| Formula | Space group | System | Functional | Result |
|---|---|---|---|---|
| VW2C2 | Immm | - | SevenNet-l3i5 (machine-learned potential) | volume 11.3 Å³ per atom |
| Be4Se3O | P-43m | -2% [110] uniaxial strain | N12 | volume 13.4 Å³ per atom |
| VMoAs2 | P-3m1 | - | HSE06 | formation energy -0.45 eV per atom |
| ScRhCu2 | P4/mmm | - | PBEsol+SOC | theoretical band gap 0.00 eV |